First-principles data

TaNbO4 [Cmmm] by r²SCAN -> near-Fermi-level density of states (DOS, window half-width ≈ 0.2 eV) 0.463 states/eV per atom
AgCuN [P-6m2] by DFT-LDA (remark: without LO-TO splitting) -> top zone-centre optical mode 578 1/cm
GeSb2Te4 [I-4m2] by DFT-LDA -> cell volume per atom 30.6 A^3/atom
ZrTa3Si4 [Pmm2] by GGA-PBE -> mass density 9.321 g cm⁻³, mean nearest-neighbour distance 2.661 angstrom, a 3.431 angstrom, unit cell dimension b 7.907 angstrom, c-axis lattice parameter 4.902 angstrom, mean first-shell distance at the Ta site 2.880 angstrom
TaNbP2 [P1], Cm configuration by HSEsol (remark: doubtful: it includes the strain energy of another functional's geometry) -> energy relative to the Pc ordering -0.071 meV atom⁻¹
Cd3SnSe3Te [P3m1] by HSE -> theoretical band gap 1.35 eV
Y3ScCu4 [Im-3m] by r²SCAN -> cell volume per atom 19.8 A^3/atom
Li2VCrO4 [C2/m], uniaxially strained by +3% along [001] by GGA-PBE -> cell volume per atom 9.0 A^3/atom